Task: estimate the SCAN result for NaTlZn2F6 (Pmm2, no. 25) (P = 5 GPa).
Answer: electron band mass 0.59 m_e